Crystal & Case & Theory & Remark & BE(C 1s) relative to E_vac of the surface prior to adsorption (single-line experimental calibration) [eV] \\
\hline
clean anatase TiO₂(101) surface & C atom (in C6H14N; bonded to 3 H and C; one of 4 alike) of the adsorbed product of the step SiH3* → SiH2* + H* (earlier: SiH3(NiPr2) dissociates at its bond to NiPr2), areal coverage of 0.86 per square nanometer & PBEsol ΔSCF on r²SCAN+rVV10 geometries & its lab check passed, but had no case like this; the product may have lower forms & 289.63 \\
α-cristobalite SiO₂ (101) with silanol number αOH = 4.9 nm⁻² (single silanols) & C atom (in C3H8O3V; bonded to H, O and 2 C) of the adsorbed product of the step O-VO(OiPr)2* + H2O → O-VO(OH)(OiPr)* + iPrOH (earlier: VO(OiPr)3 binds at O-H and loses OiPr as iPrOH), areal coverage of 0.61 per square nanometer & r²SCAN ΔSCF on r²SCAN+rVV10 geometries & its lab check passed, but had no case like this; the product may have lower forms & 292.18 \\
am-Al₂O₃ with a surface OH concentration of 7.2 per nm² & C atom (bonded to 3 H and C; one of 2 alike) of intact adsorbed Hf(MeCp)2Me(OMe), areal coverage of 0.45 per square nanometer & HSE06 ΔSCF on r²SCAN+rVV10 geometries & its lab check passed, but had no case like this; one small patch, and a learned potential made the glass; the surface is metastable, as it has a lower form; a bond of the surface opens & 290.04 \\